Simulation summary

amorphous Ga-Zn-O with Ga:Zn = 2:1, H atom (neighbours Ga at 1.69 Å (which has 3 O), Ga at 1.74 Å (3 O); nearest O at 2.60 and 2.63 Å) at an O vacancy holding one H (charge 0; as H on metal; the missing O was bonded to 2 Ga and 1 Zn; nearest metals Ga at 1.8 Å, Ga at 1.8 Å, Zn at 2.2 Å, Ga at 3.0 Å and Zn at 3.1 Å) / DFT (r2SCAN) (remark: not checked against measurements; a learned potential made the glass; this form is never the stable one in HSE06) / ¹H Fermi contact hyperfine coupling: 1.7 MHz / principal ¹H hyperfine coupling constant of least magnitude: 0.7 MHz / intermediate-magnitude principal value of the ¹H hyperfine tensor: 0.8 MHz / ¹H hyperfine coupling tensor principal component (largest in magnitude): 3.7 MHz
V_O + SH complex near the a-SiO2/a-InGaZnO4 interface, within non-crystalline InGaZnO4, 1.3 Å from interface no. 1 / TASK (remark: one site in one model; a metastable level in HSE06; the passivant doesn't stay bonded at the defect; includes a wider rearrangement of the stack; the same calculation in HSE06 missed its lab check) / (+3/+2) charge transition level above the a-InGaZnO4 VBM: 1.36 eV
MoCp2Cl2 adsorbed on Mo(110) precovered with 11.4 O per nm², simulation cell of 1.75 nm² in the surface plane / optB88-vdW//rev-vdW-DF2 (remark: the same calculation in rev-vdW-DF2 missed its lab check on clean surfaces; the layer has a lower arrangement that the search missed) / adsorption energy ΔE_ads (exothermic negative): -2.85 eV
c-boron nitride, pair made of a vacant N site and O on the N site, charge +1, spin 1/2, about Cs symmetry, nucleus: B with 4 N at 1.55 to 1.57 Å, 2.61 Å from the atom with the most spin, mean of 2 alike / hybrid DFT (HSE06) (remark: this charge is never the stable one) / boron-11 quadrupole coupling constant (QCC): -0.15 MHz / site spin magnetisation (Voronoi-cell integration): 0.004 electrons / net s-electron spin within the atom's projector augmented-wave sphere: 0.001 electrons / site-projected net spin of p character (PAW sphere): 0.001 electrons
non-crystalline In–Ga–Zn oxide with [In]:[Ga]:[Zn] = 2:1:1, O atom (bonded to 3 In and 1 Ga; 3.90 Å from the defect) at interstitial H (charge -1; as a hydroxyl; nearest metals Ga at 2.4 Å, In at 2.5 Å, Ga at 2.7 Å, Zn at 2.7 Å and In at 2.7 Å) / DFT (r2SCAN) (remark: such values missed their lab check; a learned potential made the glass; metals trap two of the electrons, and in HSE06 such forms are almost never as stable as charge +1; includes a lasting rearrangement of the glass) / NQCC C_Q for ¹⁷O: 1.46 MHz / η_Q: 0.46
4H-carborundum (#186), Cd on the Si site, hexagonal Si position in the 4H lattice, charge q = +1, 3 unpaired e⁻ / DFT (PBEsol) (remark: its small supercell probably lowers the symmetry; from a small supercell, whose images affect the defect strongly) / d(Cd–C) for the 3 closest C atoms: 2.15 Å / 4th shortest Cd–C interatomic distance: 2.16 Å
baddeleyite (zirconium(IV) oxide), pair made of Ti on the Zr site and C on the O site, charge +4, at a 3-fold site of O, C1 symmetry, local vibrational mode: the 2nd highest of 2, mainly a stretch of O-C / PBEsol at r2SCAN's lattice (remark: its lab check passed, but had no case like this; the structure may be metastable in r2SCAN) / ω_harm: 1276 cm-1
hydroxylated monoclinic HfO2(-111), with 2.3 terminal OH and 2.3 bridging OH per nm², surface Hf atom (bonded to 6 O, and to Cl of the adsorbate; 1.9 Å below the adsorbate-free surface's top heavy atom; one of 2 alike) beside intact adsorbed SnCl4, coverage 0.76 per nm² / HSE06 ΔSCF on r2SCAN+rVV10 geometries (remark: its lab check passed, but had no case like this; a bond of the surface opens; less sure for a transition metal in a compound) / binding energy offset of the hafnium 4f7/2 photoemission peak from the substrate's own peak: 0.02 eV
gaseous GaMe2(iPr-amd), name: (N,N'-diisopropylacetamidinato)dimethylgallium / binary-encounter-Bethe (BEB) theory on Hartree-Fock orbitals with an ωB97M-V threshold (remark: not checked against measurements) / electron-impact TICS at 8 eV: 0.0903 Å² / electron-impact TICS at 10 eV: 0.534 Å² / electron-impact TICS at 12 eV: 1.33 Å² / electron-impact TICS at 15 eV: 3.70 Å² / electron-impact TICS at 20 eV: 10.7 Å² / electron-impact TICS at 30 eV: 21.3 Å²
clean AlN(10-10), reaction GaCl3(g) → GaCl2* + Cl* (dissociative adsorption; GaCl2 goes to the N atom and Cl to the Al atom) at two top atoms that face each other across a trough (bare Al and bare N), 1.23 nm² cell / r2SCAN+rVV10 (remark: other bonds change too) / TS distance between the Ga and N atoms that become bonded: 1.96 Å / TS distance between the Cl and Al atoms that become bonded: 2.22 Å / d(Ga–Cl) at the TS (bond cleaved): 3.51 Å / lower bound on ν_imag at the transition state: 30 cm-1
encounter complex in the gas-phase protolytic reaction of TaCl2F3 with HCl yielding TaCl3F2 and HF, spin singlet / ωB97M-V//ωB97X-D3(BJ) (remark: not checked against measurements) / relative enthalpy at 298 K (vs. separated reactants): -21.6 kJ/mol
wurtzite AlN co-doped with Mg (12.5% of cation sites) and W (4.17% of cation sites), no applied stress, one quasirandom Al40Mg6W2N48 supercell, lowest-energy route found for polarity inversion of 48 f.u., path unconstrained / DFT (PBEsol) (remark: not checked against measurements) / polarisation switching barrier: 72.0 meV per formula unit
amorphous In-Zn-O with In:Zn = 1:5, In atom (bonded to 5 O; to 6 O without the defect; 3.99 Å from the defect) at an O vacancy holding one H (charge +1; as H on metal; the missing O was bonded to 4 Zn; nearest metals Zn at 1.9 Å, Zn at 1.9 Å, Zn at 2.1 Å, Zn at 2.6 Å and Zn at 3.2 Å) / LAK on r2SCAN geometries (remark: such values missed their lab check, which had only other elements; a learned potential made the glass) / quadrupole coupling constant C_Q of ¹¹⁵In: -198 MHz
activated complex in the gas-phase protolytic reaction between WH(O)F3 and H2 that yields WH2(O)F2 and HF, on the singlet surface / ωB97X-V / r(H–F) for the bond being formed: 1.25 Å / H–F Mayer bond order (forming bond): 0.33
β-Ga2O3 (C2/m), Ca on Ga's site next to Fe on Ga's site, charge +1, spin 3/2, on the Ga site with 6 O at a mean 2.00 Å and the Ga site with 6 O at a mean 2.00 Å, about C1 symmetry, nucleus: O with 1 Fe at 1.83 Å and 2 Ga at 1.90 to 2.02 Å, 1.83 Å from the atom with the most spin / hybrid DFT (HSE06) (remark: the ground state is unsure) / smallest-magnitude principal value of the ¹⁷O hyperfine tensor: -6.84 MHz / principal component of A(¹⁷O) with the second-largest magnitude: 6.88 MHz / ¹⁷O principal hyperfine coupling constant (largest in magnitude): -20.2 MHz / core correction A_1c to the ¹⁷O Fermi-contact hyperfine coupling: 1.23 MHz
magnesium monoxide, Na on the Mg site, charge -1, atom: O with 5 Mg at 2.00 to 2.09 Å and 1 Na at 2.22 Å, 2.2 Å from the defect / r2SCAN ΔSCF (remark: such values missed their lab check) / O 1s core-level binding energy shift from the defect-free crystal: -0.81 eV / initial-state contribution to the O 1s core-level shift relative to the perfect crystal: -0.87 eV / final-state contribution to the O 1s core-level shift relative to the perfect crystal: 0.06 eV